We ran DFT-HSE06 on Ba$_{3}$PbSe$_{4}$ in Pm$\bar{3}$m (remark: doubtful: it includes the strain energy of another functional's geometry) and found that its energy of mixing ΔE$_{mix}$ (reference states: BaSe and PbSe, both in space group Fm$\bar{3}$m) is 32.90 meV atom⁻¹.